Calculated properties

ωB97M-V//ωB97X-D3(BJ) gives the gas-phase dissociative ionization e⁻ + BiMe → Bi + CH3⁺ + 2 e⁻ (remark: not checked against measurements) a thermochemical threshold energy at 0 K of 11.56 eV.
r²SCAN+rVV10 predicts that Re single atom on suspended monolayer h-BN with a single V_N defect (where it lands from below) (remark: this method missed its lab check) has a height above the sheet's mid-plane of -1.63 Å.
rev-vdW-DF2 with HSE06 band edges gives a sodium interstitial defect (Na_i) in ordered Hf0.5Zr0.5O2 [#65] (with the pure elements as reservoirs) (remark: a lower state may be missing; not checked against measurements) a formation energy with Fermi level in mid gap of 0.39 eV and a most stable charge with Fermi level in mid gap of 1 e.
scalar-relativistic Hartree-Fock predicts that a free pair of neutral cadmium and mercury atoms (lowest electronic state found, relative to the separate atoms) (remark: not checked against measurements) has an interaction energy (2.6 Å apart) of 0.979 eV, an interaction energy (2.8 Å apart) of 0.589 eV and an interaction energy (3 Å apart) of 0.371 eV.